Calculations on cubic Ba2SbTaO6 in Fm-3m with MACE-MPA-0 (machine-learned potential) yield an energy of formation of -2.66 eV/atom. Calculations on Cu3Ni in Pm-3m with LAK (remark: doubtful: it includes the strain energy of another functional's geometry) yield an energy of formation of 0.06 eV/atom. With AM05, we obtain for Ga4NAs2Sb in Pmm2 (remark: doubtful: it includes the strain energy of another functional's geometry) an energy of formation of -0.10 eV/atom. Calculations on Cd3MnS4 in Pmm2 with PBE (remark: doubtful: it includes the strain energy of another functional's geometry) yield an energy of formation of -0.73 eV/atom. With PET-OMat-S+D3(BJ) (machine-learned potential), we obtain for orthorhombic ordered Ga0.75In0.25N in Cmmm an energy of formation of -0.06 eV/atom. With LDA, we obtain for orthorhombic ZnGeN2 (remark: doubtful: it includes the strain energy of another functional's geometry) an energy of formation of -0.63 eV/atom. With SevenNet-l3i5 (machine-learned potential), we obtain for NbMoAl4 in F222 an energy of formation of -0.30 eV/atom. With PBE+U, we obtain for orthorhombic silver iron zinc fluoride AgFeZn2F7 in Imma an energy of formation of -2.30 eV/atom. With PBE, we obtain for rhombohedral AgNO3 in R3c an energy of formation of -0.33 eV/atom. As measured, AgNO3 (Pbca) has a formation enthalpy of -124.4 kJ/mol (298 K). With PBEsol, we obtain for orthorhombic titanium niobium selenide TiNbSe4 in Cmmm an energy of formation of -0.84 eV/atom. Calculations on NiCo3Si8 in Cmmm with PBEsol yield an energy of formation of -0.58 eV/atom. With PBEsol, we obtain for rhombohedral RuCo3GeSi3 in R3 an energy of formation of -0.57 eV/atom. With SevenNet-0 (machine-learned potential), we obtain for Cu2OF2 in C2/m (remark: doubtful: it includes the strain energy of another functional's geometry) an energy of formation of -1.08 eV/atom. With PET-OMat-S (machine-learned potential), we obtain for tetragonal Ti-Zn compound Ti3Zn5 in P4/mmm an energy of formation of -0.19 eV/atom. With PBE+U, we obtain for Ag4CrFe3O8 in C2/m an energy of formation of -1.23 eV/atom. With r2SCAN, we obtain for rhombohedral gallium vanadium germanide GaVGe2 in R3m (remark: doubtful: it includes the strain energy of another functional's geometry) an energy of formation of 0.29 eV/atom. With r2SCAN, we obtain for trigonal K4SbTaO6 in P3 an energy of formation of -2.04 eV/atom. With PET-OMAD-S (machine-learned potential), we obtain for orthorhombic Lu-Ga-Sn compound LuGaSn in Imma an energy of formation of -0.42 eV/atom. Calculations on trigonal Pb3SSeTe in P3m1 with LDA yield an energy of formation of -0.49 eV/atom. With PBE, we obtain for TmFeNiSi3 in I4/mmm an energy of formation of -0.62 eV/atom. Calculations on trigonal Hf3W3CN5 in P3m1 with PBE yield an energy of formation of -0.74 eV/atom. With r2SCAN, we obtain for CsTlTiH6 in P3m1 (remark: doubtful: it includes the strain energy of another functional's geometry) an energy of formation of 0.04 eV/atom. With PET-OMat-S (machine-learned potential), we obtain for rhombohedral ordered Sn0.25Ge0.625Si0.125 in R3m an energy of formation of 0.06 eV/atom. With PBEsol, we obtain for tetragonal yttrium ruthenium germanide YRu2Ge2 in I4/mmm an energy of formation of -0.67 eV/atom.